Q: What does optB86b-vdW give for PtPdCdIn (Pmmm)?
A: The average DOS within approximately ±0.2 eV of the Fermi level is 0.399 states/eV per atom.

Task: estimate the hybrid DFT (HSE06) result for SrBa3Ti4O12 (Amm2) (on the lattice of SrPb3Ti4O12).
Answer: computed E_g (direct) 3.364 eV

Task: estimate the DFT (r2SCAN) result for Sc2TiO3 (P-3m1) (on the lattice of Sc2TiN3).
Answer: average nearest-neighbor distance 2.195 angstrom and mean bond length between the O site and its 6 nearest neighbours 2.204 angstrom

Q: What does hybrid DFT (HSE06) give for Zr2CoSb (P21/m)?
A: The lowest optical phonon frequency at Γ (imaginary shown as negative) is 89.61 cm^-1.

Q: What does PBEsol+DMFT give for BaScRhO6 (P-31c) (-2% biaxial strain in the (0001) plane)?
A: The largest long-lived d-shell local moment in the paramagnetic state is 0.582 μ_B and the largest unscreened (instantaneous) d-shell local moment is 1.653 μ_B.

Task: estimate the MS2 result for NbW2S6 (Cm).
Answer: computed energy gap 0.00 eV

In the lab, unstrained Cr3Ge (A15, Pm-3n) shows a band gap of 0 eV (a metal, no gap).
Task: estimate the hybrid DFT (HSE06) result for Cr3Ge (Fm-3m) (-0.5% biaxial strain in the (111) plane).
Answer: computed energy gap 0.00 eV

Q: What does DFT (LDA) give for beta-tetrathiafulvalene (C6H4S4) (at 1 GPa)?
A: The computed E_g (direct) is 1.423 eV.

Task: estimate the r2SCAN+rVV10 result for NiPtPd4Au2 (I4/mmm).
Answer: cell volume per atom 15.0 Å³ per atom

Task: estimate the hybrid DFT (HSE06) result for Rh4AgCu (Amm2).
Answer: cell volume per atom 13.9 Å³ per atom

Task: estimate the DFT (PBEsol) result for Cs4K2SbP (P-6m2).
Answer: cell volume per atom 44.4 Å³ per atom

Q: What does DFT (LDA) give for an ultrathin sheet of tantalum disulphide (TaS2)?
A: The WF is 6.21 eV.